DFT results

Crystal, Symmetry, System, Functional, Remark, Result
amorphous In-Ga-Zn-O (In:Ga:Zn = 1:1:4), -, "Zn atom (bonded to 4 O; 2.50 Å from the defect) at interstitial H (charge +1; as a hydroxyl; nearest metals Zn at 2.5 Å, Zn at 2.5 Å, Zn at 2.6 Å, Zn at 2.7 Å and Ga at 3.2 Å)", r²SCAN, such values missed their lab check; a learned potential made the glass, QCC C_Q for Zn-67 -15.6 MHz; EFG asymmetry parameter η 0.64
rock-salt lutetium bismuthide, "Fm-3m, #225", r²SCAN geometry, LAK + Boltzmann transport with a constant relaxation time, "the same calculation in r2SCAN missed its lab check on Hall coefficients for a constant mean free path; without dispersion, so weakly bound layers or chains may lie too far apart; the mean Hall coefficient's sign depends on the scattering that is assumed", "ordinary RH (295 K, B → 0) 16.7 ×10⁻¹⁰ m³/C"
reaction Ru(Me-amd)2* + H* → Ru(Me-amd)* + HMe-amd* on Ru(0001), -, "HMe-amd: N,N'-dimethylacetamidine, Me-amd: N,N'-dimethylacetamidinate", optB88-vdW//rev-vdW-DF2, "the same calculation in rev-vdW-DF2 missed its lab check; the path may rise further; a much lower path may exist; only an estimate, as no saddle converged", activation energy relative to the separately adsorbed reactants 1.28 eV
"CH3NH2 on Si-terminated RhSi(011) in the MnP structure, indexed with b < a < c", -, -, optB88-vdW//rev-vdW-DF2, the same calculation in rev-vdW-DF2 missed its lab check on binding energies, harmonic free energy of adsorption at 10 Pa and 200 °C -0.18 eV; harmonic free energy of adsorption at 10 Pa and 300 °C 0.07 eV; harmonic free energy of adsorption at 10 Pa and 400 °C 0.31 eV
"polar orthorhombic (Pca21) HfO2 with Zr on 25% of the cation sites, with the dopants filling adjacent cation planes in turn, normal to the polar phase's a axis", -, "stress-free, Hf24Zr8O64 cell, uniform polarization reversal with the polar and spacer layers swapping roles", r²SCAN+rVV10, another path to the same state is lower, VTS per cation 35.47 Å3; calculated band-gap energy (at the transition state) 5.20 eV
"SiMe3(NMe2) adsorbed on fluorinated bixbyite In2O3(111), with 3.4 bridging F per nm²", -, "coverage 0.56 per nm², intact", ωB97M-V//r²SCAN+rVV10, not checked against measurements, "adsorption energy, negative when adsorption is favourable -1.41 eV"
o-HfO2(100) on a-SiO2, -, O atom (bonded to 2 Si at 1.67 to 1.71 Å and 2 Hf at 2.47 to 2.52 Å; 0.3 Å into the amorphous SiO2 from the interface) in a stack, HSE06 ΔSCF, atoms' shifts narrowly missed their lab check; one small model of the interface; includes this model's interface dipole, O 1s BE shift (vs. mean line inside orthorhombic HfO2) 2.49 eV
gas-phase abstraction Rh(acac)(cod) + OH → Rh(CH3C(O)CHC(CH2)O)(cod) + H2O, -, "acac: acetylacetonate, cod: 1,5-cyclooctadiene", ωB97M-V//ωB97X-D3(BJ), this method missed its lab check on transition metals' reaction enthalpies, enthalpy of reaction at 298 K -94.0 kJ/mol; ΔG of reaction at 100 °C and 1 bar -97.1 kJ/mol; ΔG of reaction at 200 °C and 1 bar -98.3 kJ/mol; ΔG of reaction at 300 °C and 1 bar -99.6 kJ/mol; ΔG of reaction at 400 °C and 1 bar -101.0 kJ/mol